When diffusion of subsurface H toward the Mo(111) surface (hydrogen overlayer of 9.7 atoms/nm² (5 per cell), most loosely bound atom migrating from its most stable interstitial site in the top 2.15 Å to its most stable adsorption site, others left adsorbed) is calculated with BEEF-vdW on rescaled rev-vdW-DF2 geometries (remark: not checked against measurements), the overall activation barrier Ea (not ZPE-corrected) is 0.25 eV.

When the ligand transfer F* + SnCl4 → Cl* + SnFCl3, which hands Cl to a top Mg atom (originally bonded to 5 F) on MgF2(110) (1.58 nm² cell) is calculated with HSE06-D3(BJ)//r2SCAN+rVV10 (remark: r2SCAN+rVV10 missed its lab check on barriers; a higher saddle may lie on the way; a lower path may exist; the product has a lower form; the saddle may be that of another motion), the overall barrier height with desorption, max(Ej − Ei) for state j after state i is 2.77 eV.

When the reaction O-H* + Ta(NMe2)5 → O-Ta(NMe2)4* + HNMe2 (first ligand exchange) on hydroxylated m-HfO₂ ((1̄11)) with surface densities of 2.3 terminal OH, 2.3 bridging OH and 2.3 H₂O per nm² (1.31 nm² simulation cell) is calculated with r2SCAN+rVV10 (remark: this method missed its lab check on barriers; the path ends above the lowest product, and the step's own rise may be far lower), the overall kinetic barrier for reaction and desorption (largest cumulative climb between any state and a later one) is 0.74 eV.

We ran r2SCAN+rVV10 on rescaled rev-vdW-DF2 geometries on diffusion of subsurface N toward the Al-terminated NiAl(100) surface (1.5 nitrogen atoms per square nanometer, reaching the best surface site from the best buried site no deeper than 2.15 Å) (remark: not checked against measurements) and found that its overall activation barrier Ea (not ZPE-corrected) is 0.21 eV.

When the ligand transfer F* + SiCl2(CH3)2 → Cl* + SiFCl(CH3)2, which hands Cl to a top Hf atom (originally bonded to 6 F) on (1̄11) HfF₄ surface (in-plane supercell area: 1.78 nm2) is calculated with r2SCAN+rVV10 (remark: this method missed its lab check on barriers; a more strongly bound state lies off this path), the overall barrier height with desorption, max(Ej − Ei) for state j after state i is 0.51 eV.

When C diffusion into the Si-terminated MnP-type RhSi(011) surface (b shortest, c longest axis, 1.3 C atoms/nm², from the most stable site on top to the most stable one up to 2.15 Å below the surface) is calculated with r2SCAN+rVV10 on rescaled rev-vdW-DF2 geometries (remark: not checked against measurements; a lower route may have been missed), the overall activation barrier Ea (not ZPE-corrected) is 1.82 eV.

When the ligand transfer F* + AlCl(CH3)2 → Cl* + AlF(CH3)2, which hands Cl to a top Al atom (originally bonded to 5 F; already with 2 Cl in place of as many F) on alpha-AlF₃ (011̄2), 5-fold coordinated site (in-plane supercell area: 1.92 nm2) is calculated with rev-vdW-DF2//r2SCAN+rVV10 (remark: r2SCAN+rVV10 missed its lab check on barriers; a higher saddle may lie on the way; a lower path may exist; other bonds change too; the barrier may be largely the molecule's release from another site; the ligand ends on another atom), the overall barrier height with desorption, max(Ej − Ei) for state j after state i is 2.45 eV.

When diffusion of subsurface C toward the Al-terminated Al₃Ta(110) surface (1.4 C/nm², most stable site at 2.15–5 Å depth → most stable site at depth ≤ 2.15 Å) is calculated with BEEF-vdW on rescaled rev-vdW-DF2 geometries (remark: not checked against measurements; a whole plane shifted sideways, so it may depend on the slab's size; a lower route may have been missed), the overall activation barrier Ea (not ZPE-corrected) is 2.16 eV.

We ran HSE06-D3(BJ)//r2SCAN+rVV10 on the etch step (*As)2(*AsCl)GaCl → the surface without it + GaCl(g) (GaCl leaving; once the site has reacted with 1 Cl2) on bare GaAs(110) slab (lateral cell size: 1.35 nm²) (remark: not checked against measurements; a spin crossing wasn't calculated; it's only for a move to another site; the saddle may be that of another motion) and found that its overall barrier height (greatest energy of any state above any preceding one, desorption steps included) is 2.90 eV.

We ran rev-vdW-DF2 on inward migration of atomic hydrogen at the (101̄0) surface of ruthenium (H coverage 10.1 nm⁻² (7 per cell), least strongly bound atom, lowest-energy subsurface site at depth ≤ 2.15 Å → lowest-energy site at depth 2.15–4.3 Å, others stay on the surface) (remark: not checked against measurements; the saddle leads to a state with another adatom moved) and found that its overall activation barrier Ea (not ZPE-corrected) is 0.65 eV, its ΔE_ZPE (transition state minus initial state) is 0.06 eV and its pre-exponential factor at 300 °C is 8.7e+12 s⁻¹.

When the etch step *TaF2 + *F → TaF3(g) (the Ta is an adatom, and takes F from the terrace) on F-covered Ta(110) (7.3 F atoms per nm² on the terrace) (in-plane supercell area: 1.23 nm2) is calculated with RPBE//r2SCAN+rVV10 (remark: not checked against measurements; a structure isn't fully relaxed), the overall barrier height with desorption, max(Ej − Ei) for state j after state i is 2.39 eV.

When outward hopping of H atoms at the TiSi(210) surface with Si/Ti termination (axes b < c < a, 1.0 H atoms/nm², from its most stable site up to 2.15 Å deep to that on the surface) is calculated with rev-vdW-DF2 (remark: not checked against measurements), the overall activation barrier Ea (not ZPE-corrected) is 0.41 eV, the ΔE_ZPE (transition state minus initial state) is 0 eV and the pre-exponential factor at 300 °C is 9.9e+12 s⁻¹.

When the etch step *OH + *OH → *O + H2O(g) (H2O forming from OH and a neighbouring OH; once the site has reacted with 2 HBr) on clean (110) surface of IrO₂ (in-plane supercell area: 1.20 nm2) is calculated with rev-vdW-DF2//r2SCAN+rVV10 (remark: not checked against measurements; a better way to the gas may need less; a structure isn't fully relaxed; its electronic state is in doubt; the initial surface may have a lower form), the overall barrier height with desorption, max(Ej − Ei) for state j after state i is 3.24 eV.

We ran r2SCAN+rVV10 on the ligand transfer F* + Hacac → acac* + HF, which hands acac to a top Ga atom (originally bonded to 5 F) on amorphous GaF3 (1.39 nm² cell) (remark: this method missed its lab check on barriers; a lower path may exist; one site of one small amorphous model; other bonds change too; the product has a lower form) and found that its overall barrier height with desorption, max(Ej − Ei) for state j after state i is 1.66 eV.

We ran rev-vdW-DF2//r2SCAN+rVV10 on the etch step *OH + *OH → *O + H2O(g) (H2O forming from OH and a neighbouring OH; once the site has reacted with 2 HF) on bare WZ ZnO (101̄0) surface (lateral cell size: 1.34 nm²) (remark: not checked against measurements; a better way to the gas may need less; a higher saddle may lie on the way; includes a rearrangement after desorption; the initial surface may have a lower form) and found that its overall barrier height (greatest energy of any state above any preceding one, desorption steps included) is 2.09 eV.

When N diffusing inward at the Al-terminated γ-TiAl(110) surface (indices of the four-atom cell, the most weakly bound atom of an adsorbed layer of 4.4 N atoms/nm² (3 per cell), with the others left on the surface, from its most stable site on the surface to that up to 2.15 Å deep) is calculated with rev-vdW-DF2 (remark: not checked against measurements; the shallow and deep sites lie at nearly one depth), the overall activation barrier Ea (not ZPE-corrected) is 0.66 eV, the ΔE_ZPE (transition state minus initial state) is -0.04 eV and the pre-exponential factor at 300 °C is 9.6e+12 s⁻¹.